First-principles data

1. cubic AuAl2 (purple plague) [Fm-3m], helium trapped by the aluminum vacancy, He next to 7 Al and 6 Au: r2SCAN meta-GGA shortest helium-aluminum distance 2.61 Å, shortest helium-gold distance 2.96 Å, He–vacancy distance (vacancy on the nearest ideal Al site) 2.47 Å
2. TiAl3 [I4/mmm], He migration by the interstitial mechanism, at the highest saddle for diffusion within the (001) plane, He next to 3 Al: r2SCAN meta-GGA shortest helium-aluminum distance 1.81 Å, d(He–nearest ideal Al site) 1.25 Å, jump length λ of the helium atom 2.73 Å